At the LAK on r²SCAN geometries level, an O vacancy holding one H (charge 0; as H on metal; the missing O was bonded to 4 In; nearest metals In at 2.4 Å, In at 2.5 Å, In at 2.5 Å, In at 2.5 Å and In at 2.6 Å) in amorphous In$_2$O$_3$ (a-In$_2$O$_3$) (remark: not checked against measurements; a learned potential made the glass; it may ionize in a larger cell; this form is never the stable one in HSE06) shows an rms EPR linewidth ΔB$_{rms}$ (whole pattern, In, Ga and H hyperfine structure) of 354.2 mT, a standard deviation of the complete electron paramagnetic resonance line shape from hyperfine coupling to all indium, gallium and hydrogen nuclei but the single largest contributor of 48.1 mT and a PR_spin (fraction of cell, ≈180 atoms) of 0.044.
At the LAK on r²SCAN geometries level, an O vacancy with one H 2.3 Å away (charge 0; as H on metal; the missing O was bonded to 1 In and 3 Zn; the metals nearest to the vacant site are Zn at 1.7 Å, Zn at 1.8 Å, Zn at 1.8 Å, In at 2.3 Å and Ga at 3.6 Å) in amorphous indium gallium zinc oxide with an atomic ratio of In:Ga:Zn = 1:1:4 (remark: not checked against measurements; a learned potential made the glass; it may ionize in a larger cell; this form is never the stable one in HSE06) shows an rms EPR linewidth ΔB$_{rms}$ (whole pattern, In, Ga and H hyperfine structure) of 11.3 mT, a standard deviation of the complete electron paramagnetic resonance line shape from hyperfine coupling to all indium, gallium and hydrogen nuclei but the single largest contributor of 4.7 mT and a PR_spin (fraction of cell, ≈160 atoms) of 0.072.
At the HSE06 on r²SCAN geometries level, an O vacancy with one H 2.6 Å away (charge 0; as H on metal; the missing O was bonded to 3 In and 1 Zn; the metals nearest to the vacant site are In at 1.8 Å, Zn at 1.9 Å, In at 2.2 Å, In at 2.7 Å and In at 3.4 Å) in amorphous In-Zn oxide (In:Zn = 2:1) (remark: not checked against measurements; a learned potential made the glass; the structure isn't a minimum in HSE06; it may ionize in a larger cell; this form is never the stable one in HSE06) shows an rms EPR linewidth ΔB$_{rms}$ (whole pattern, In, Ga and H hyperfine structure) of 207.4 mT, a standard deviation of the complete electron paramagnetic resonance line shape from hyperfine coupling to all indium, gallium and hydrogen nuclei but the single largest contributor of 17.4 mT and a PR_spin (fraction of cell, ≈170 atoms) of 0.048.
According to LAK on r²SCAN geometries, an O vacancy holding one H (charge 0; as H on metal; the missing O was bonded to 1 In, 1 Ga and 1 Zn; nearest metals Ga at 1.7 Å, Zn at 2.2 Å, In at 2.3 Å, Ga at 2.8 Å and Ga at 3.3 Å) in low-density amorphous InGaZnO$_4$ (5.53 g/cm³) (remark: not checked against measurements; a learned potential made the glass; it may ionize in a larger cell; this form is never the stable one in HSE06) has an rms EPR linewidth ΔB$_{rms}$ (whole pattern, In, Ga and H hyperfine structure) of 760.1 mT, a standard deviation of the complete electron paramagnetic resonance line shape from hyperfine coupling to all indium, gallium and hydrogen nuclei but the single largest contributor of 32.2 mT and a PR_spin (fraction of cell, ≈170 atoms) of 0.033.